YBH₄Br₂ (I222) by r2SCAN+rVV10 → magnetic moment 0.00 μB per atom